Simulation summary

formula & space group & system & functional & result \\
\hline
Mg2Cd2Zn3S7 & P1 & - & hybrid DFT (HSE06) & computed maximum bandgap in the neighbourhood of the Fermi energy 3.127 eV; computed energy gap between occupied and unoccupied states 3.127 eV \\
orthorhombic Ga1 Ir3 La4 & #25 & substitutional iron on the iridium site (Fe(Ir)) (site 2 of 3), 1-in-12 replacement & DFT (r2SCAN) & substitutional energy 1.9 eV \\
(0001)-oriented hexagonal Mg2 Ru1 Sn1 surface & #194 & 8.6 Å slab & r2SCAN+SOC & mean density of states in a window of roughly ±0.2 eV centred on EF 0.578 states/eV per atom \\
Ta4WC5 & I4/mmm & - & r2SCAN+SOC & mean density of states in a window of roughly ±0.2 eV centred on EF 0.352 states/eV per atom \\
monoclinic S4 Te1 Zr1 & #12 & - & PET-MAD-S 1.6+D3(BJ) (machine-learned potential) & bulk modulus 32 GPa \\
monoclinic O5 Se1 Sn1 & #15 & - & hybrid DFT (HSE06) & median optical excitation energy 11.35 eV \\
triclinic Ba1 Cr1 O7 P2 & #2 & neutral native barium interstitial (Ba(i)), supercell size: 44 atoms & DFT (PBEsol) & computed energy gap between occupied and unoccupied states 0.179 eV \\
Ti4BN2 & Cmcm & Se substituting for B, 1 in 6 & hybrid DFT (HSE06) & mean density of states in a window of roughly ±0.4 eV centred on EF 0.291 states/eV per atom \\
Cu2 La1 Si2 Y1 & - & (11-20)-oriented film, approximately 8 Å thick, indexed in the unit cell of the ordered structure & optB88-vdW & work function φ 3.8 eV \\
(1 0 0)-oriented orthorhombic ordered Ga0.5Al0.5As surface & #44 & 3.7 Å slab & DFT (PBEsol) & specific surface energy 0.4 J/m² \\
kotulskite (PdTe) & P63/mmc & Se substituting for Te, 1 in 16 & DFT (r2SCAN) & substitutional energy 0.2 eV \\
Sc5CuS8 & F-43m & neutral Cu-on-S antisite (next to 4 Sc), 28-atom cell, from the pure elements & DFT (r2SCAN) & formation energy E_f 5.7 eV \\
tetragonal As3 Ca2 Mg5 N2 & #139 & neutral missing magnesium atom (V(Mg)) (site 2 of 2), supercell size: 24 atoms & SG4 & mean density of states in a window of roughly ±0.4 eV centred on EF 0.645 states/eV per atom \\
K2CrOF5 & Cmcm & - & DFT (PBEsol) & E_form -2.6 eV per atom \\
Sr4LiAg3Te4F4 & I-42m & - & DFT (r2SCAN) & enthalpy of mixing ΔH_mix from the P4/nmm end members SrLiTeF and SrAgTeF -2.695 meV/atom \\
monoclinic Ba8 Ga2 Zn1 & #12 & - & DFT (PBEsol) & minimum nearest-neighbour distance 3.287 Å \\